Calculated properties

α-cristobalite SiO2(101) with 4.9 single silanols per nm², band of the Si-O stretch of OH bonded to Si (mixed with the motion of the slab's own bonds; one mode per cell) at the reacting site after the step O-Hf(C5H5)(NMe2)2* → O-HfH(C5H5)(NMe2)* + MeN=CH2 (earlier: HfCp(NMe2)3 binds at O-H and loses NMe2 as HNMe2), 1.6 nm² cell by r2SCAN+rVV10 (remark: the product may have lower forms) -> average bond length for the stretching mode 1.628 angstrom, bond-projected interatomic force constant in Cartesian coordinates 26.2 eV/Å², relative weight of the specified vibration in the band 70 %
clean Si(001)-(2×1) surface, band of the Si-Sn stretch of SnH3 bonded to Si (mixed with the motion of the slab's own bonds; one mode per cell) at the reacting site after the step SnH4(g) → SnH3* + H* (at the two atoms of one dimer (bare Si and bare Si)), A_cell = 2.4 nm² by rev-vdW-DF2 (remark: the product may have lower forms) -> average bond length for the stretching mode 2.587 angstrom
β-Si3N4(0001) surface terminated with 6.0 NH2 and 6.0 NH per nm², band of the antisymmetric N-H stretch of weakly hydrogen-bonded NH2 bonded to Si (5 modes per cell) at the reacting site before the step N-H* + Hf(NMe2)4 → N-Hf(NMe2)3* + HNMe2, A_cell = 1.5 nm² by DFT (PBEsol) -> average bond length for the stretching mode 1.023 angstrom